Computed values

cadmium diphosphide in Pna21, -1.5% uniaxial strain along [010]; evGW0@r2SCAN; calculated band gap 2.17 eV; vs observed: unstrained CdP2 (phase not stated): band gap 2.02 eV
TlGaPAs in R3m, on the lattice of InGaPAs; r2SCAN meta-GGA (remark: without LO-TO splitting); top optical phonon 365 cm-1
Na2SiN2 in C2/m; r2SCAN meta-GGA; density 2.188 g/cm³; mean distance to the nearest neighbour 1.928 Å; lattice constant a 5.045 Å; lattice constant b 5.046 Å; lattice constant c 6.585 Å; β of the conventional cell 112.5 °
LaLiOSe in P4/nmm; MS1; volume 18.9 Å³/atom
CdPdNiIn in F-43m; HSE06 hybrid DFT; lowest optical phonon at the zone centre (negative if imaginary) 110.5 cm⁻¹
V2WGe2Si4 in C222; PET-MAD-S 1.6 (machine-learned potential); energy of formation -0.24 eV/atom
Sr2PdAuN in P4/mmm; HSE12 (remark: without LO-TO splitting); top optical phonon 614 cm-1
ScNiRhSi2 in I-4m2; HSE06 hybrid DFT; volume 14.4 Å³/atom
C14 Be2W in P63/mmc; r2SCAN meta-GGA; density of states within about 0.4 eV of the Fermi level 0.222 states/eV per atom
Sn4S3O3 in Cm; rVV10; bulk modulus 30 GPa
Ba6MgZnSe8 in R32; SG4; hole mass (harmonic mean over directions) 0.527 m_e; shear modulus (Hill average) 20.64 GPa; Young's modulus (Hill average) 52.42 GPa; elastic constant C11 74.28 GPa; elastic constant C12 25.11 GPa
BeMg4Se5 in I-4; DFT (PBEsol); energy of formation -1.11 eV/atom